r2SCAN meta-GGA run on Ba-Zn-Al compound Ba2ZnAl in Imm2 finished: formation energy per atom = -0.17 eV per atom
DFT-LDA run on Pu-Tl compound PuTl3 in Pm-3m finished: bulk modulus B_0 = 66 GPa